Computed values

| Formula | Theory | Remark | Shortest interfacial Ta–N bond, adsorbate Ta to surface N [Å] | Shortest bond from adsorbate Ta to surface Ta [Å] | Shortest interfacial C–Ta bond, adsorbate C to surface Ta [Å] | Shortest interfacial Cl–Ta bond, adsorbate Cl to surface Ta [Å] | Intramolecular Ta–C bond length of the adsorbed species [Å] | Maximum Ta–Cl bond distance in the adsorbate [Å] |
|---|---|---|---|---|---|---|---|---|
| Ta(CH3)(NH3)Cl2/ε-TaN(10-11) (N-terminated surface) | rev-vdW-DF2 | some starts fell apart, so it may be short-lived | 2.00 | 2.90 | 2.29 | 2.63 | 2.38 | 2.66 |